DFT results

| Compound | Case | Functional | Remark | Bader charge on the reacting Ga in the TS [e] | Bader charge on the reacting Sb in the TS [e] | Bader charge on the reacting F in the TS [e] | Bader charge on the reacting H in the TS [e] |
|---|---|---|---|---|---|---|---|
| pristine GaSb(110) | etch step *SbH + HF(g) → F (on 1 Ga) + *SbH-H (HF splitting its H-F bond; once the site has reacted with 1 HF), 1.58 nm² cell | r²SCAN+rVV10 | charges from the smooth valence density | 0.30 | 0.20 | -0.74 | 0.15 |